According to DFT-r2SCAN, La2TiCoO6 (space group Fm-3m) has a total magnetic moment per atom of 0.30 Bohr magnetons per atom.
According to DFT-PBE, V2Ti2Si3Ge (space group #6) (uniaxial strain ∥ [100]: -2.4%) has a DOS within ~0.2 eV of EF of 0.723 states/eV per atom, a strain energy per atom of 6.982 meV per atom and a uniaxial stress σ (positive in tension) of -6.476 GPa.